Computed values

With r2SCAN+rVV10 on r2SCAN geometries, we obtain for (111) cleavage through a layer of interstitial N in Si (space group Fd-3m) (N areal density 1.95 nm⁻², i.e. 1 per 4 in-plane primitive cells, uncharged cell, interlayer spacing 2.36 Å at the cut) (remark: not checked against measurements; may depend on the slab's thickness; less certain, as the guest may lift the face's reconstruction) a change in the relaxed work of separation per N atom (its segregation energy from the crystal to the new surface, negative if it embrittles) of -1.51 eV, a relative change in the relaxed work of separation (from the pure crystal's) of -14.3 % and a relaxed work of separation (both faces together) of 2.83 J/m².